crystal & space group & functional & result \\
\hline
C2H8Cl3CuN & C2/c & r2SCAN+rVV10 & mean Bader charge (N) -1.11 e; mean Bader charge (H) 0.18 e; mean Bader charge (Cu) 0.99 e; mean Bader charge (C) 0.26 e; mean Bader charge (Cl) -0.60 e \\
RhMn₂V & P4/mmm, No. 123 & r²SCAN & mean Bader charge (V) 0.65 e; mean Bader charge (Mn) 0.27 e; mean Bader charge (Rh) -1.18 e \\
Ga₁₀PtCa₂ & I4/mmm, No. 139 & r²SCAN & mean Bader charge (Ca) 1.40 e; mean Bader charge (Pt) -1.41 e; mean Bader charge (Ga) -0.14 e \\
CuP₂ & P2₁/c, No. 14 & r²SCAN & mean Bader charge (Cu) 0.30 e; mean Bader charge (P) -0.15 e \\
Pd₂IrPa & P4/mmm, No. 123 & r²SCAN & mean Bader charge (Pa) 1.76 e; mean Bader charge (Ir) -0.90 e; mean Bader charge (Pd) -0.43 e \\
FeW2Cl10 & C2/c & r2SCAN+U+rVV10 & mean Bader charge (Fe) 1.35 e; mean Bader charge (W) 2.08 e; mean Bader charge (Cl) -0.55 e \\
AlZnCuV & P4mm, No. 99 & r²SCAN & mean Bader charge (V) 0.44 e; mean Bader charge (Cu) -0.77 e; mean Bader charge (Zn) -0.23 e; mean Bader charge (Al) 0.56 e \\
InPt₂Ce₂ & P4/mbm, No. 127 & r²SCAN & mean Bader charge (Ce) 1.52 e; mean Bader charge (Pt) -1.42 e; mean Bader charge (In) -0.19 e \\